- a-InGaZnO₄ at a low density of 5.24 g/cm³, O atom (bonded to 1 In and 3 Zn at 1.92 to 2.07 Å), defect-free, quenched sample 3: HSE06 on r²SCAN geometries (remark: such values missed their lab check; a learned potential made the glass) ¹⁷O C_Q 1.61 MHz